First-principles data

monoclinic HfO2 (P21/c), Si on Hf's site next to a vacancy of O, on the O site with 3 Hf neighbours at a mean 2.08 Å, net spin 0 μB at charge -2 and 1 μB at charge -3, in a metastable form at charge -2 / HISS + one-dimensional multiphonon theory with HSE06 coupling (remark: it has rearranged away from the named sites; one charge is never the lowest (negative U); such values missed their lab check badly, and real capture can be far faster) / direct multiphonon electron capture cross-section at room temperature, charge state -2: 2.3e-20 cm²